DFT results

Formula & Symmetry & System & Functional & Remark & Result \\
\hline
Mn3Co3Ga2 & R-3m & -1.2% biaxial strain in the (0001) plane & PBE & doubtful & a-axis lattice constant 4.031 angstrom; cell length c 20.47 angstrom; density 8.320 g/cm^3; average nearest-neighbor distance 2.459 angstrom; smallest first-neighbour distance of cobalt 2.442 angstrom; longest Co bond length in the first coordination shell 2.542 angstrom \\
AgCuAl & No. 12 & - & r2SCAN & - & a-axis lattice constant 9.078 angstrom; unit-cell edge length b 2.859 angstrom; cell length c 7.283 angstrom; density 7.544 g/cm^3; average nearest-neighbor distance 2.638 angstrom; cell angle beta (conventional cell) 112.5 ° \\